Calculated properties

the (100) ScNiCu surface [Cmcm, orthorhombic] (slab thickness = 5.9 Å) was studied in HSE06 (remark: doubtful: it includes the strain energy of another functional's geometry), where its surface energy equals 1.56 J/m².
The (10-10) surface of LaRhIn [P-62m] (6.5 Å film) was studied in PBEsol, where its surface energy equals 1.15 J/m².
Within r2SCAN+D3(BJ), the (100) Ta<sub>4</sub>Mo surface [I4/m, tetragonal] (slab thickness = 7.3 Å) is found to have a surface energy of 3.54 J/m².
Within HSE06, the (100) SrPdAuSn<sub>2</sub> surface [P4/nmm, tetragonal] (slab thickness = 9.3 Å) (remark: doubtful: it includes the strain energy of another functional's geometry) is found to have a surface energy of 0.76 J/m².
Within HSE06, the (110) La<sub>2</sub>AgCu surface [P4/mmm, tetragonal] (slab thickness = 13.1 Å) (remark: doubtful: it includes the strain energy of another functional's geometry) is found to have a surface energy of 0.81 J/m².
The (010) surface of MgPdGa [Pnma] (6.3 Å film) was studied in PET-MAD-S 1.6 (machine-learned potential), where its surface energy equals 1.21 J/m².
Within MEAM (force field), the (010) FeCo<sub>5</sub> surface [Cmmm, orthorhombic] (slab thickness = 21.0 Å) is found to have a surface energy of 2.35 J/m².
the (100) CaZnPtGe<sub>2</sub> surface [I-4m2, tetragonal] (slab thickness = 8.3 Å) was studied in BEEF-vdW (remark: doubtful: it includes the strain energy of another functional's geometry), where its surface energy equals 0.81 J/m².
Within HSE06, the (010) surface of Ag3SeF2 [Immm] (7.7 Å film) (remark: doubtful: it includes the strain energy of another functional's geometry) is found to have a surface energy of 0.21 J/m².
Within HSE06, the (010) surface of In3Al2P5 [Cm] (8.1 Å film) is found to have a surface energy of 0.76 J/m².
Within HSE06, the (11-20) Sc<sub>4</sub>Cu<sub>2</sub>ZnAl surface [R-3m, rhombohedral] (slab thickness = 11.6 Å) (remark: doubtful: it includes the strain energy of another functional's geometry) is found to have a surface energy of 1.40 J/m².
The (110) surface of TiNbPdZn [P4mm] (4.0 Å film) was studied in PBEsol, where its surface energy equals 1.92 J/m².
Within MS0, the (110) surface of AuO [I41/a] (4.8 Å film) (remark: doubtful: it includes the strain energy of another functional's geometry) is found to have a surface energy of 0.78 J/m².
the (11-20) CoPt<sub>3</sub>Cu<sub>3</sub> surface [R3m, rhombohedral] (slab thickness = 4.0 Å) was studied in r2SCAN, where its surface energy equals 1.98 J/m².
Within PET-OMat-S (machine-learned potential), the (100) KNa<sub>2</sub>CrO<sub>4</sub> surface [I-42m, tetragonal] (slab thickness = 14.4 Å) is found to have a surface energy of 0.44 J/m².
the (010) Ti<sub>3</sub>V<sub>2</sub>C<sub>5</sub> surface [C2/m, monoclinic] (slab thickness = 6.3 Å) was studied in HSE06 (remark: doubtful: it includes the strain energy of another functional's geometry), where its surface energy equals 1.56 J/m².
The (11-20) surface of Ni2CuAl2 [P3m1] (4.0 Å film) was studied in r2SCAN+rVV10, where its surface energy equals 1.91 J/m².
Within PET-OMat-S (machine-learned potential), the (010) surface of Ge4SeTe3 [P2/c] (16.5 Å film) is found to have a surface energy of 0.15 J/m².
Within HSEsol, the (11-20) surface of Y5N [R-3m] (5.2 Å film) (remark: doubtful: it includes the strain energy of another functional's geometry) is found to have a surface energy of 1.27 J/m².
Within PBEsol+SOC, the (001) scheelite-type UGeO<sub>4</sub> surface (slab thickness = 11.0 Å) is found to have a surface energy of 0.97 J/m².
Within r2SCAN+rVV10, the (001) beta-TiCu<sub>4</sub> surface (slab thickness = 6.4 Å) is found to have a surface energy of 2.31 J/m².
the (100) NiCu<sub>2</sub>Al surface [I-4m2, tetragonal] (slab thickness = 5.4 Å) was studied in MS-PBEl (remark: doubtful: it includes the strain energy of another functional's geometry), where its surface energy equals 1.89 J/m².
the (0001) Co surface [P6/mmm, hexagonal] (slab thickness = 4.0 Å) was studied in LDA, where its surface energy equals 3.34 J/m². Experimentally, Co (phase not stated) has a mean surface energy of 2.282 J/m² (high temperature, printed temperature unit doubtful).
Within HSE06, the (100) surface of MnAuO3 [P21/m] (4.4 Å film) (remark: not the ground state; doubtful: it includes the strain energy of another functional's geometry) is found to have a surface energy of 0.54 J/m².
Within r2SCAN+rVV10, the (100) RbCrI<sub>3</sub> surface [C2/m, monoclinic] (slab thickness = 20.4 Å) (remark: doubtful: it includes the strain energy of another functional's geometry) is found to have a surface energy of 0.17 J/m².
Within PBEsol, the (11-20) TlCdSbBr<sub>6</sub> surface [P312, trigonal] (slab thickness = 10.7 Å) is found to have a surface energy of 0.14 J/m².
Within PBEsol, the (100) SrAu<sub>2</sub>ZnSn surface [I-4m2, tetragonal] (slab thickness = 6.6 Å) is found to have a surface energy of 0.85 J/m².
Within LDA, the (100) La<sub>5</sub>FeAg<sub>2</sub> surface [Pbam, orthorhombic] (slab thickness = 9.1 Å) (remark: doubtful: it includes the strain energy of another functional's geometry) is found to have a surface energy of 0.76 J/m².
the (010) SrW<sub>2</sub>O<sub>6</sub> surface [C2/m, monoclinic] (slab thickness = 17.6 Å) was studied in LDA (remark: doubtful: it includes the strain energy of another functional's geometry), where its surface energy equals 1.30 J/m².
Within BLYP, the (001) orthorhombic inverse perovskite Sr<sub>3</sub>SiO surface (slab thickness = 14.1 Å) (remark: doubtful: it includes the strain energy of another functional's geometry) is found to have a surface energy of 0.40 J/m².
the (100) Pt<sub>5</sub>Al surface [C2/m, monoclinic] (slab thickness = 17.2 Å) was studied in r2SCAN, where its surface energy equals 1.71 J/m².
Within HSE06, the (0001) MoGe<sub>2</sub> surface [P6<sub>2</sub>22, hexagonal] (slab thickness = 13.5 Å) (remark: doubtful: it includes the strain energy of another functional's geometry) is found to have a surface energy of 1.61 J/m².